Calculated properties

PBEsol predicts that ScAu₂ [No. 227] has a lowest optical phonon at the zone centre (negative if imaginary) of -53.42 cm⁻¹.
rVV10 gives WMoSTe₃ [No. 156] a lowest optical phonon at the zone centre (negative if imaginary) of 22.18 cm⁻¹.
PBEsol predicts that Pb4SSe2Te [P3m1] has a lowest optical phonon at the zone centre (negative if imaginary) of 21.56 cm⁻¹.
PBEsol gives W₃Re [No. 71] (+1.5% uniaxial strain along [001]) a lowest optical phonon at the zone centre (negative if imaginary) of 103.0 cm⁻¹.
PET-OMAD-S (machine-learned potential) gives SnCd4SeTe4 [R3m] a lowest optical phonon at the zone centre (negative if imaginary) of 23.71 cm⁻¹.
PBEsol predicts that InGa2As2Sb [P3m1] has a lowest optical phonon at the zone centre (negative if imaginary) of 33.26 cm⁻¹.
Stillinger-Weber (force field) predicts that Hg5Se4Te [I-4m2] (+2% uniaxial strain along [001]) has a lowest optical phonon at the zone centre (negative if imaginary) of 32.74 cm⁻¹.
PET-OMAD-S (machine-learned potential) gives PtAu [No. 123] (+1% biaxial strain in the (110) plane, other dimensions held) a lowest optical phonon at the zone centre (negative if imaginary) of 96.77 cm⁻¹.